Simulation summary

Calculations on the (100) surface of ScAg2In (space group Fm-3m) with r²SCAN yield a surface energy of 1.29 J/m².